First-principles data

PBEsol run on Y2Zn6Ga (space group P-3m1) finished: density of states within about 0.2 eV of the Fermi energy = 0.571 states/eV per atom